Within r²SCAN, rhombohedral Zr₆MnRu₃Zn₂O₂ (R3̄m) is found to have a density of 8.14 g/cm3, a formation energy ΔEcp relative to the most competing phases of 81 meV per atom, an E_coh per atom of 5.78 eV per atom and a DOS(EF) of 0.51 per eV per atom. Fe4Ni3PtSi16 (P-4m2) was studied in r²SCAN, where its density equals 5.52 g/cm3, its formation energy ΔEcp relative to the most competing phases equals 40 meV per atom, its E_coh per atom equals 5.00 eV per atom and its DOS(EF) equals 0.35 per eV per atom. triclinic BaAg₂MnO₆ (P1) was studied in r²SCAN, where its density equals 5.64 g/cm3, its formation energy ΔEcp relative to the most competing phases equals 37 meV per atom, its E_coh per atom equals 4.16 eV per atom and its DOS(EF) equals 0.22 per eV per atom. Cu3InAlBi3 (P4/nmm) was studied in r²SCAN+rVV10, where its density equals 9.13 g/cm3, its formation energy ΔEcp relative to the most competing phases equals 177 meV per atom, its E_coh per atom equals 3.23 eV per atom and its DOS(EF) equals 0.36 per eV per atom. Within r²SCAN, tetragonal Rh₃V₂O₁₀ (P4₂/mnm) is found to have a density of 6.23 g/cm3, a formation energy ΔEcp relative to the most competing phases of 19 meV per atom, an E_coh per atom of 5.26 eV per atom and a DOS(EF) of 0.04 per eV per atom. trigonal Co₃NiSn₂ (P3̄) was studied in r²SCAN, where its density equals 8.44 g/cm3, its formation energy ΔEcp relative to the most competing phases equals 87 meV per atom, its E_coh per atom equals 4.21 eV per atom and its DOS(EF) equals 0.50 per eV per atom. Within r²SCAN, trigonal YZrO₂N (P3̄m1) is found to have a density of 5.88 g/cm3, a formation energy ΔEcp relative to the most competing phases of 115 meV per atom and an E_coh per atom of 7.10 eV per atom. cubic V₃In (Pm3̄n) was studied in GGA-PBEsol, where its density equals 7.54 g/cm3, its formation energy ΔEcp relative to the most competing phases equals 133 meV per atom and its DOS(EF) equals 2.05 per eV per atom. Within r²SCAN, orthorhombic FeCoAl₃ (Cmmm) is found to have a density of 5.39 g/cm3, a formation energy ΔEcp relative to the most competing phases of 19 meV per atom, an E_coh per atom of 4.38 eV per atom and a DOS(EF) of 0.12 per eV per atom. monoclinic Mn₂Au₃Sb₃ (C2/m) was studied in r²SCAN+rVV10, where its density equals 10.54 g/cm3, its formation energy ΔEcp relative to the most competing phases equals 76 meV per atom, its E_coh per atom equals 3.47 eV per atom and its DOS(EF) equals 0.36 per eV per atom. Ta5B3 (Cmcm) was studied in r²SCAN, where its density equals 15.02 g/cm3, its formation energy ΔEcp relative to the most competing phases equals 30 meV per atom, its E_coh per atom equals 7.96 eV per atom and its DOS(EF) equals 0.40 per eV per atom. Within r²SCAN+rVV10, monoclinic Cu₂RuS₃ (Pc) is found to have a density of 6.15 g/cm3, a formation energy ΔEcp relative to the most competing phases of 79 meV per atom and an E_coh per atom of 4.43 eV per atom.